According to rev-vdW-DF2, a 2D sheet of orthorhombic MoWS₂Se₂ (Pmc2₁, #26) (2-layer) has a cleavage energy of 0.4 J/m2.

According to N12, the neutral C vacancy (VC) in hexagonal AmRbCO₅ (P6₃/mmc, #194) (supercell size: 48 atoms) has a M_tot per cell of 20 Bohr magnetons and a largest local magnetic moment (spin contribution) of 4.193 Bohr magnetons.

According to r2SCAN+SOC, HfRuSb (F-43m) has a density of states N(E) averaged over approximately EF ± 0.2 eV of 1.168 states/eV per atom and an avg. Fermi velocity vF of 3.033 10⁵ m/s.

At the MACE-MPA-0+D3(BJ) (machine-learned potential) level, the neutral In vacancy (VIn) (site 3 of 8) in monoclinic In₈P₃AsSb₄ (Pm, #6) (32-atom cell, μi = μi(pure element)) shows a defect formation energy of 1.6 eV.

According to r2SCAN, cubic intermetallic ZrCo₄Au (F4̄3m, #216) has a lattice parameter a of 6.859 Å.

According to PBEsol, the neutral Sb vacancy (VSb) (6-fold site) in rhombohedral Sb₃Te₂ (R3̄m, #166) (65-atom host supercell, Te-rich regime) has a defect formation energy of 1.1 eV.

At the MGGAC level, a neutral Se-on-S antisite in Cd2SSe (I-42d) (40-atom cell) shows a calculated widest band gap in the vicinity of the Fermi level of 1.908 eV and a calculated E_gap (HOMO-LUMO) of 1.908 eV.

According to HSE06, Cd substituting for Cu in Cu2O3 (Fdd2) (1 in 12) has a calculated widest band gap in the vicinity of the Fermi level of 1.034 eV and a calculated E_gap (HOMO-LUMO) of 0.000 eV.